Simulation summary

When MnRuAl in P4/nmm is calculated with DFT-r2SCAN, the elastic constant C33 is 321.1 GPa, the elastic constant C44 is 193.7 GPa, the Poisson's ratio (Hill average) is 0.255, the longitudinal speed of sound in a polycrystal is 7.168 km/s, the transverse speed of sound in a polycrystal is 4.109 km/s and the elastic Debye temperature is 587.6 K.
When SnZrScC in No. 186 is calculated with DFT-PBEsol, the elastic constant C33 is 222.5 GPa, the elastic constant C44 is 75.21 GPa, the Poisson's ratio (Hill average) is 0.220, the longitudinal speed of sound in a polycrystal is 6.025 km/s, the transverse speed of sound in a polycrystal is 3.610 km/s and the elastic Debye temperature is 456.8 K.
When Cd2CsBO3Cl2 in No. 155 is calculated with DFT-PBEsol, the elastic constant C33 is 20.71 GPa, the elastic constant C44 is 4.10 GPa, the highest zone-centre vibration of the computed cell is 1221 cm⁻¹, the Poisson's ratio (Hill average) is 0.350, the longitudinal speed of sound in a polycrystal is 3.210 km/s and the transverse speed of sound in a polycrystal is 1.540 km/s.
We ran DFT-PBEsol on InHf4GeN2 in No. 187 and found that its elastic constant C33 is 255.2 GPa, its elastic constant C44 is 112.9 GPa, its Poisson's ratio (Hill average) is 0.274, its longitudinal speed of sound in a polycrystal is 4.818 km/s, its transverse speed of sound in a polycrystal is 2.690 km/s and its elastic Debye temperature is 356.4 K.
When BiAgMg in No. 186 is calculated with DFT-HSE06, the elastic constant C33 is 82.58 GPa, the elastic constant C44 is 9.10 GPa, the Poisson's ratio (Hill average) is 0.415, the longitudinal speed of sound in a polycrystal is 2.949 km/s, the transverse speed of sound in a polycrystal is 1.126 km/s and the elastic Debye temperature is 130.8 K.
When CaMgAu2Al in I-4m2 is calculated with DFT-PBEsol, the elastic constant C33 is 119.6 GPa, the elastic constant C44 is 23.51 GPa, the Drude plasma energy (mean over directions) is 5.966 eV, the Drude plasma energy (in the basal plane) is 6.161 eV, the Drude plasma energy (along c) is 5.555 eV and the resistivity times mean free path, ρλ (mean over directions) is 11.01 10⁻¹⁶ Ω m².
We ran HISS on Zn2OS in No. 122 and found that its elastic constant C33 is 147.8 GPa, its elastic constant C44 is 67.32 GPa, its Poisson's ratio (Hill average) is 0.330, its longitudinal speed of sound in a polycrystal is 5.906 km/s, its transverse speed of sound in a polycrystal is 2.973 km/s and its elastic Debye temperature is 401.0 K.
When NiZnLa2Sb2 in No. 187 is calculated with DFT-PBEsol, the elastic constant C33 is 97.06 GPa, the elastic constant C44 is 51.21 GPa, the Drude plasma energy (mean over directions) is 3.047 eV, the Drude plasma energy (in the basal plane) is 3.609 eV, the Drude plasma energy (along c) is 1.340 eV and the resistivity times mean free path, ρλ (mean over directions) is 19.73 10⁻¹⁶ Ω m².
We ran DFT (LDA) on Al4NPAs2 in No. 111 and found that its elastic constant C33 is 144.5 GPa, its elastic constant C44 is 66.93 GPa, its Poisson's ratio (Hill average) is 0.268, its Vickers hardness (empirical estimate) is 7.978 GPa, its longitudinal speed of sound in a polycrystal is 6.903 km/s and its transverse speed of sound in a polycrystal is 3.884 km/s.
We ran DFT-HSE06 on In2C3N6 in R32 and found that its elastic constant C33 is 340.6 GPa, its elastic constant C44 is 15.79 GPa, its highest zone-centre vibration of the computed cell is 2128 cm⁻¹, its Poisson's ratio (Hill average) is 0.368, its longitudinal speed of sound in a polycrystal is 6.049 km/s and its transverse speed of sound in a polycrystal is 2.761 km/s.
When HfCaSb in No. 129 is calculated with DFT-PBEsol, the elastic constant C33 is 116.2 GPa, the elastic constant C44 is 35.33 GPa, the Drude plasma energy (mean over directions) is 2.893 eV, the Drude plasma energy (in the basal plane) is 3.480 eV, the Drude plasma energy (along c) is 0.941 eV and the resistivity times mean free path, ρλ (mean over directions) is 29.74 10⁻¹⁶ Ω m².
When In3CuIrTi3 in No. 174 is calculated with DFT-PBEsol, the elastic constant C33 is 191.8 GPa, the elastic constant C44 is 80.51 GPa, the Poisson's ratio (Hill average) is 0.272, the longitudinal speed of sound in a polycrystal is 4.874 km/s, the transverse speed of sound in a polycrystal is 2.729 km/s and the elastic Debye temperature is 350.5 K.